Calculated properties

## quartz (SiO2) (space group No. 154), vacancy-Mg pair (V(O)–Mg(Si)), net magnetization 0 μB (q = +2), 1 μB (q = +1), metastable geometry for q = +1
DD-r²SCAN results
remark: it has rearranged away from the named sites; a lower electronic state was found; an unsure charge correction; one vibration describes it poorly; such values missed their lab check
Huang-Rhys parameter for charge state +2, from the relaxed geometry of charge state +1: 91
effective phonon frequency ħΩ for charge state +2 in the +2/+1 configuration coordinate diagram: 50 meV
Huang-Rhys parameter for charge state +1, from the relaxed geometry of charge state +2: 270
effective phonon frequency ħΩ for charge state +1 in the +2/+1 configuration coordinate diagram: 19 meV
emission linewidth at 0 K for electron capture by the +2 charge state: 0.95 eV